First-principles data

## (001) Hf₃Ni₄Ge₄ surface [#71]
RPA, on RPBE's structures results
CO adsorption energy E_ads calculated within the random-phase approximation (RPA): -1.98 eV

## Cu₂MgSiSe₂S₂ [#5]
a search for surface states (r2SCAN) results
theoretical extent of unoccupied surface states into the band gap: 0.00 eV
theoretical in-gap extent of occupied surface states above the bulk VBM: 0.00 eV
theoretical total extent of surface states into the band gap: 0.00 eV

## Nb2S [P4/nmm]
r2SCAN+rVV10 results
ρ_calc: 7.03 g/cm3
ΔE vs. competing phases: 33 meV per atom
atomization energy per atom: 6.33 eV atom⁻¹
electronic density of states at the Fermi level N(EF): 0.68 per eV per atom

## LaIn4 [Cmmm]
r2SCAN meta-GGA results
ρ_calc: 7.37 g/cm3
ΔE vs. competing phases: 17 meV per atom
atomization energy per atom: 3.17 eV atom⁻¹
electronic density of states at the Fermi level N(EF): 0.40 per eV per atom

## Mg₂Sn₂SbP₃ [#5]
r2SCAN+rVV10 results
energy cost of the most favourable interchange of two atoms of different species: 0.82 eV

## (311̄) SrCa₃O₄ surface [#12]
the study of adsorption in HSE06+D4 (starting from r2SCAN's structures) results
F* adsorption energy ΔE_ads (hybrid DFT, HSE06+D4): 0.927 eV

## (011̄2) Rb₄BaI₆ surface [#167]
r2SCAN+rVV10 results
surface energy γ: 0.20 J m-2

## LaCuTeS [#14]
HSE06 hybrid DFT results
theoretical band gap: 1.06 eV